First-principles data

CsScS2 in P63/mmc; mTASK; conduction-band effective mass 0.74 mₑ